First-principles data

Crystal & System & Theory & Remark & ZPE correction to the forward barrier (H) [eV] & ΔE$_{ZPE}$‡ (forward, D) [eV] & Zero-point correction to the reverse barrier with hydrogen [eV] & Zero-point correction to the reverse barrier with deuterium [eV] & Zero-point vibrational energy (ZPVE) correction to the energy of reaction, with H [eV] & ΔZPE of reaction for D [eV] \\
\hline
an O vacancy near the interface of La-doped HfO2/SiO2 on Si(001) & 1.0 Å into the amorphous HfO2 from interface 2, the first interface of SiO2 with HfO2, total charge 0, reaction: the O vacancy + H2 → 2 H on its cations & r²SCAN & one path at one site in one model; only H's modes are counted; not checked against measurements & -0.091 & -0.064 & -0.105 & -0.074 & 0.014 & 0.010 \\